First-principles data

compound; symmetry; system; method; remark; result
gas-phase EI fragmentation pathway BClBr₂ + e⁻ → BBr₂ + Cl⁺ + 2e⁻; -; -; ωB97M-V//ωB97X-D3(BJ); not checked against measurements; thermodynamic energy threshold E_thr at 0 K 18.11 eV
N₂O adsorbed on the clean β-Ga₂O₃(010) surface; -; coverage 0.73 per nm², intact; rev-vdW-DF2//r2SCAN+rVV10; the surface is metastable, as it has a lower form; adsorbate binding energy E_b (more negative = stronger binding) -0.52 eV
the reaction Al(CH3)2Cl2* → Al(CH3)Cl2* + CH3* on Al/Rh-terminated RhAl(110); -; -; r2SCAN+rVV10//rev-vdW-DF2; this method puts whole depositions too far uphill; ΔE of reaction with adsorbates at infinite separation -0.65 eV
Hf; P63/mmc; basal ⟨a⟩ edge dislocation, Burgers vector 1/3⟨11-20⟩, line along ⟨1-100⟩, glide plane (0001), dipole array with cores 27 Å apart; PBEsol; not checked against measurements; "dislocation energy per unit length, including core and elastic contributions 0.873 eV/Å; prelogarithmic energy factor 0.370 eV/Å; dislocation excess volume per unit length 2.1 Å³/Å"
electron-induced ion-pair dissociation of gaseous MoO₂Cl₂(AsH₃) into AsH₃⁺ and MoO₂Cl₂⁻; -; -; ωB97M-V//ωB97X-D3(BJ); not checked against measurements; thermodynamic energy threshold E_thr at 0 K 6.96 eV
bare a-InGaZnO₄; -; etch step Br2(g) → Br (on 1 In and 1 Zn) + Br (on 1 O) (Br2 breaking its Br-Br bond), 1.16 nm² cell; r2SCAN+rVV10; one patch of a glass that a learned potential made; "zero-point correction to the activation barrier (from an intermediate) -0.01 eV; vibrational zero-point correction to the saddle-point energy relative to the infinitely separated reactants 0.02 eV; zero-point contribution to the adsorption energy of the reactant 0.02 eV; zero-point energy difference, product minus isolated reactants 0.02 eV"
a shorted capacitor of wurtzite AlN (0001) between V-ended VN(111) electrodes; -; 8 cation planes thick, rock-salt VN strained to fit the film, abrupt single-domain model; r2SCAN+rVV10; not checked against measurements; "principal strain ε_min of the electrode constrained to the film lattice (negative if compressive) -5.6 %; maximum principal strain of the electrode matched to the film (tensile positive) -5.6 %"
CH₃Cl on Mo(321); -; -; rev-vdW-DF2; this method missed its lab check on binding energies; "adsorption Gibbs free energy ΔG_ads(T, p) at T = 200 °C and p = 10 Pa, harmonic approximation 0.22 eV; adsorption Gibbs free energy ΔG_ads(T, p) at T = 300 °C and p = 10 Pa, harmonic approximation 0.44 eV; adsorption Gibbs free energy ΔG_ads(T, p) at T = 400 °C and p = 10 Pa, harmonic approximation 0.65 eV"
amorphous ternary oxide containing indium and gallium in a mole ratio of 1 to 2; -; "O atom (bonded to 2 In and 1 Ga; to 2 In and 2 Ga without the defect; 2.69 Å from the defect) at interstitial H (charge +1; as a hydroxyl; nearest metals Ga at 2.3 Å, In at 2.5 Å, Ga at 2.7 Å, Ga at 2.8 Å and In at 3.1 Å)"; LAK on r2SCAN geometries; "such values missed their lab check; a learned potential made the glass"; C_Q(¹⁷O) 4.81 MHz
polar orthorhombic HfO₂; Pca2₁; complex of an oxygen-site vacancy and titanium at the hafnium position (VO–TiHf), in its lowest form at each charge; r2SCAN; "its two charges lie on unlike sites or axes; not checked against measurements"; "ε(+2/+1) − E_v 2.78 eV; d(E_T − E_V)/dp, +2/+1 level 6 meV/GPa; pressure coefficient of the depth of the (+2/+1) charge transition level below the conduction band edge 5 meV/GPa"
a shorted capacitor of wurtzite ZnO (0001) between Ta-ended TaN(111) electrodes; -; 8 cation planes thick, rock-salt TaN strained to fit the film, single domain; LDA on r2SCAN+rVV10 geometries; "the same calculation in r2SCAN+rVV10 missed its lab check; an interface reacted; sensitive to the k-mesh; carriers spilled into the film in r2SCAN+rVV10, so barriers and fields reflect a pinned band edge, not the interface; includes any change in the interface's bonding"; Φ_n(P away from electrode) − Φ_n(P toward electrode) -0.01 eV
gas-phase dissociative ionization e⁻ + AlCl(OiPr) → Al(OiPr) + Cl⁺ + 2 e⁻; -; -; r2SCAN-D4//ωB97X-D3(BJ); not checked against measurements; thermodynamic energy threshold E_thr at 0 K 16.30 eV